formula  system  method  remark  height of the proposed path's energy maximum above the individually adsorbed products [eV]  apparent activation energy along the proposed path, relative to the reactant in the gas phase [eV]
surface reaction AlH(CH₃)₂(ads) → Al(CH₃)₂(ads) + H(ads) on IrAl(110) (Al/Ir termination, Al precoverage 3.9 nm⁻²)  periodic surface cell of 1.02 square nanometres  rev-vdW-DF2  this method missed its lab check on clean surfaces' barriers; no saddle was found on the path  1.20  -1.47